With r2SCAN meta-GGA, we obtain for Ti substituting for Al at the Σ5 (210)[001] symmetric tilt grain boundary in CsCl-type NiAl (one solute atom per 0.73 nm²) (remark: not checked against measurements; the host has moments that may be an artifact) a Rice-Wang change in the work of separation per solute atom (negative if embrittling) (solute at its most stable site on either fracture surface) of 0.55 eV, a change in the work of separation per area (solute at its most stable site on either fracture surface) of 0.12 J/m² and a free-surface segregation energy from a substitutional site in bulk NiAl (negative if bound) (solute at its most stable site on either fracture surface) of -0.12 eV.
With r2SCAN meta-GGA, we obtain for Ru substituting for Mo at the coincidence interface of tetragonal MoSi2(110) with β-Si3N4(0001) (0.53 nm² of interface per solute atom, surface cell ratio 3:1, relative rotation 29.9°, residual Si3N4 strain 3.1% / 2.8%) (remark: this method missed its lab check; an idealized interface, with no sites tried inside the Si3N4; the fracture surfaces are metastable) a Rice-Wang change in the work of separation per solute atom (negative if embrittling) (solute on the MoSi2 fracture surface) of 0.71 eV and a change in the work of separation per area (solute on the MoSi2 fracture surface) of 0.21 J/m².
Calculations on Pd substituting for Al at the (211) twin boundary in θ-CuAl2 (one solute atom per 0.74 nm²) with r2SCAN meta-GGA (remark: not checked against measurements) yield a Rice-Wang change in the work of separation per solute atom (negative if embrittling) (solute left where the cleavage finds it) of 0.66 eV, a change in the work of separation per area (solute left where the cleavage finds it) of 0.14 J/m² and a free-surface segregation energy from a substitutional site in bulk CuAl2 (negative if bound) (solute left where the cleavage finds it) of -0.04 eV.
With DFT (PBEsol), we obtain for Ni-for-Sc substitution at the Σ3 (112)[1-10] STGB of L1_2 Al3Sc (A = 1.64 nm² per solute) (remark: not checked against measurements; the cut leaves faces that lie above the crystal's plain ones) a Rice-Wang change in the work of separation per solute atom (negative if embrittling) (solute at its most stable site on either fracture surface) of -1.03 eV.
With RPBE, we obtain for In at the Σ11 (113)[1-10] symmetric tilt grain boundary of fcc Rh (A = 0.84 nm² per solute) (remark: only its sign in r2SCAN was checked against measurements) a Rice-Wang change in the work of separation per solute atom (negative if embrittling) (solute at its most stable site on either fracture surface) of -1.08 eV.
Calculations on Ag at the symmetric [1-210] tilt grain boundary with (20-21) boundary plane in hcp Ru (A = 0.72 nm² per solute) with r2SCAN meta-GGA (remark: only its sign was checked against measurements; the host has moments that may be an artifact) yield a Rice-Wang change in the work of separation per solute atom (negative if embrittling) (solute left where the cleavage finds it) of -1.06 eV and a change in the work of separation per area (solute left where the cleavage finds it) of -0.24 J/m².
Calculations on Zr→Al substitution (Zr in place of Al) at the Σ3 (112)[1-10] symmetric tilt GB in CsCl-structure RhAl (A = 0.87 nm² per solute) with DFT (PBEsol) (remark: not checked against measurements) yield a Rice-Wang change in the work of separation per solute atom (negative if embrittling) (solute at its most stable site on either fracture surface) of -0.13 eV.
Calculations on Ca impurity in the Σ5 (001) twist GB of bcc Mo (A = 0.99 nm² per solute) with r2SCAN meta-GGA (remark: only its sign was checked against measurements) yield a Rice-Wang change in the work of separation per solute atom (negative if embrittling) (solute at its most stable site on either fracture surface) of -3.48 eV and a change in the work of separation per area (solute at its most stable site on either fracture surface) of -0.56 J/m².
Calculations on interstitial N at the Σ5 (310)[001] STGB in CaF2-type NiSi2 (A = 0.92 nm² per solute) with r2SCAN meta-GGA (remark: not checked against measurements; may depend strongly on the coverage; the fracture surfaces are metastable; the cut leaves faces that lie above the crystal's plain ones) yield a Rice-Wang change in the work of separation per solute atom (negative if embrittling) (solute left where the cleavage finds it) of 0.29 eV, a change in the work of separation per area (solute left where the cleavage finds it) of 0.05 J/m² and a free-surface segregation energy from an interstitial site in bulk NiSi2 (negative if bound) (solute left where the cleavage finds it) of -1.67 eV.
With DFT (PBEsol), we obtain for Zn at the coincidence interface of Ir(111) with Ti-terminated TiN(111) (one solute atom per 1.02 nm², matched at 16:13 surface cells, rotated by 13.9°, TiN strained by 0.8% and 0.8%) (remark: the same calculation in r2SCAN missed its lab check; an idealized interface, with no sites tried inside the TiN; the conductor would break within itself first) a Rice-Wang change in the work of separation per solute atom (negative if embrittling) (solute on the TiN fracture surface) of -0.05 eV.
Calculations on titanium substituting for cobalt at the coincidence interface between Si-terminated CoSi2(111) and Ru(0001) (one impurity atom per 0.86 nm², near-coincidence match of 7:13 surface cells, in-plane rotation 5.2°, misfit accommodated by straining the ruthenium 2% and 2%) with r2SCAN meta-GGA (remark: this method missed its lab check; an idealized interface, with no sites tried inside the Ru; the conductor would break within itself first) yield a Rice-Wang change in the work of separation per solute atom (negative if embrittling) (solute on the CoSi2 fracture surface) of 0.70 eV and a change in the work of separation per area (solute on the CoSi2 fracture surface) of 0.13 J/m².